DFT results

HCOO on chd-precovered Ru(0001) (1.3 chd/nm²), 1.59 nm² cell, chd: 1,3-cyclohexadiene; r2SCAN+rVV10//rev-vdW-DF2 (remark: the same calculation in rev-vdW-DF2 missed its lab check on clean surfaces; the search may have missed a lower arrangement of the layer; the clean surface's cell may differ in width); change in E$_{ads}$ with respect to the pristine surface (positive = less strongly bound) -0.11 eV